DFT results

According to DFT (PBE), KMg2Zn2AsO3 [Amm2, #38] (remark: doubtful: the cell and its end members may not have kept one structure) has a KZn4AsO3–KMg4AsO3 mixing energy (P-6m2 endmembers as reference) of -38.62 meV per atom.